First-principles data

Bi/K co-doped perovskite CaTiO3 (1 Bi_Ca + 1 K_Ca per 8 f.u.), lowest-energy atomic arrangement found, Pmm2 after optimization at zero stress
functional: r2SCAN+rVV10
remark: not checked against measurements; functionals give different space groups
mean Ca–X distance (X = bonded atom): 2.471 Å
shortest Ca bond length: 2.330 Å
effective coordination number of Ca: 7.6
maximum Ca displacement from the ideal position: 0.55 Å
mean Bi–X distance (X = bonded atom): 2.396 Å
shortest Bi bond length: 2.254 Å